Simulation summary

Task: estimate the HSE06 hybrid DFT result for PbSn2S2Se in Cmc2_1 (remark: without LO-TO splitting).
Answer: highest zone-center phonon frequency 232 cm-1

Q: What does MACE-MPA-0 (machine-learned potential) give for Ta2Ti3CN4 in P3m1 (remark: without LO-TO splitting)?
A: The highest zone-center phonon frequency is 545 cm-1.

Task: estimate the HISS result for Fr2GeCl4 in I4/mmm (remark: without LO-TO splitting).
Answer: highest zone-center phonon frequency 188 cm-1

Q: What does EAM (force field) give for Zr4CoPd in P4/mmm (remark: without LO-TO splitting)?
A: The highest zone-center phonon frequency is 208 cm-1.

Q: What does PET-OMat-S (machine-learned potential) give for LiSiNO in R3m (remark: without LO-TO splitting)?
A: The highest zone-center phonon frequency is 988 cm-1.

Task: estimate the GGA-PBEsol result for ZnAlSbTe in R3m (+2% strain along the [1-100] axis, no transverse cell relaxation) (remark: without LO-TO splitting).
Answer: highest zone-center phonon frequency 311 cm-1

Q: What does SevenNet-l3i5 (machine-learned potential) give for BaZrSb2O8 in P-3m1 (remark: without LO-TO splitting)?
A: The highest zone-center phonon frequency is 879 cm-1.

Task: estimate the GGA-PBEsol result for CaHfN2 in I-42d (remark: without LO-TO splitting).
Answer: highest zone-center phonon frequency 763 cm-1